ordered Si1.5Ge0.5C (C2), neutral carbon monovacancy (V_C) (site 2 of 3), 36-atom cell, chemical potentials of the pure elements; DFT (LDA) (remark: doubtful: it includes the strain energy of another functional's geometry); formation enthalpy -1.2 eV
rock-salt PbSe (Fm-3m), neutral Li interstitial, 32-atom cell, from the pure elements; AM05 (remark: doubtful: it includes the strain energy of another functional's geometry); formation enthalpy -0.2 eV
Ga4Al3As7 (Cm), neutral gallium monovacancy (V_Ga) (site 4 of 4), 42-atom cell, chemical potentials of the pure elements; MACE-MPA-0 (machine-learned potential); formation enthalpy 3.0 eV
Ti3AlC (Pm-3m), neutral carbon monovacancy (V_C), 35-atom cell, chemical potentials of the pure elements; DFT (PBEsol); formation enthalpy 2.4 eV
BaAl4 (I4/mmm), neutral barium monovacancy (V_Ba), biaxially strained by +1.5% in the (001) plane, supercell of 25 atoms, aluminum-rich; PET-MAD-S 1.6 (machine-learned potential); formation enthalpy 1.8 eV
Ag3Au5 (I4/mmm), neutral Au vacancy (next to 4 Ag and 8 Au), 32-atom cell, Au-rich; DFT (PBEsol); formation enthalpy 0.9 eV
Ba2AlSbO6 (P4/mmm), neutral oxygen monovacancy (V_O) (next to 1 Al and 1 Sb), 30-atom cell, chemical potentials of the pure elements; SevenNet-0+D3(BJ) (machine-learned potential); formation enthalpy 3.2 eV
ordered Mg0.5Zn0.5O (P3m1), neutral copper in an interstitial position (Cu_i), 36-atom cell, chemical potentials of the pure elements; PBE+D3(BJ) (remark: doubtful: it includes the strain energy of another functional's geometry); formation enthalpy 3.9 eV
ordered RuP0.5Sb0.5 (Pmn2_1), neutral interstitial phosphorus (P_i), 32-atom cell, chemical potentials of the pure elements; r2SCAN+D3(BJ) (remark: doubtful: it includes the strain energy of another functional's geometry); formation enthalpy 1.0 eV
W2MoS4Se2 (P3m1), neutral selenium monovacancy (V_Se) (site 1 of 2), 36-atom cell, chemical potentials of the pure elements; vdW-DF-cx (remark: doubtful: it includes the strain energy of another functional's geometry); formation enthalpy 2.6 eV
HfSSe (P-6m2), neutral S interstitial, 24-atom cell, from the pure elements; DFT (PBE) (remark: doubtful: it includes the strain energy of another functional's geometry); formation enthalpy 0.4 eV
B2 LiHg, neutral mercury monovacancy (V_Hg), 32-atom cell, Li-rich growth conditions; DFT (PBE); formation enthalpy 0.2 eV